Computed values

formula  system  functional  remark  gallium-69 contact hyperfine constant [MHz]  axial hyperfine coupling constant b of ⁶⁹Ga (with A∥ = a + 2b) [MHz]
wurtzite gallium nitride  defect pair of gallium-site iron and gallium-site aluminum, charge 0, spin 5/2, about C1 symmetry, nucleus: Ga with 4 N at 1.94 to 1.95 Å, 3.18 Å from the atom with the most spin, the lower in isotropic coupling's size of 2 such  r²SCAN on HSE06 geometries  the isotropic part lacks core polarization; in a test radical the isotropic part was over 25% off the all-electron value  7.12  1.05